DFT results

Task: estimate the DFT-r2SCAN result for tetragonal K1 Na1 O5 Sm1 Ta1 [P4/nmm].
Answer: OH adsorption free energy 1.10 eV, oxygen evolution overpotential η 1.25 V, Gibbs free energy change for converting adsorbed OH to adsorbed O 2.48 eV and absolute deviation of ΔG_O − ΔG_OH from 1.6 eV 0.88 eV

Q: What does r2SCAN+U give for rhombohedral Ni4 O8 Sr1 [R3̄m]?
A: The OH adsorption free energy is 1.93 eV.

Q: What does r2SCAN+U give for Magnéli phase V₄O₇?
A: The OH adsorption free energy is 0.49 eV, the oxygen evolution overpotential η is 1.87 V, the Gibbs free energy change for converting adsorbed OH to adsorbed O is 0.42 eV and the absolute deviation of ΔG_O − ΔG_OH from 1.6 eV is 1.18 eV.

Task: estimate the r2SCAN+U result for orthorhombic FeGaO₃ [Pna2₁].
Answer: OH adsorption free energy 0.19 eV, oxygen evolution overpotential η 0.81 V and Gibbs free energy change for converting adsorbed OH to adsorbed O 2.04 eV

Q: What does r2SCAN+U give for tetragonal spinel Mn₂TiO₄?
A: The OH adsorption free energy is 0.67 eV, the oxygen evolution overpotential η is 0.80 V, the Gibbs free energy change for converting adsorbed OH to adsorbed O is 2.03 eV and the absolute deviation of ΔG_O − ΔG_OH from 1.6 eV is 0.43 eV.

Q: What does r2SCAN+U give for Ca3Fe2Si4O14 [P21/c]?
A: The OH adsorption free energy is 0.78 eV.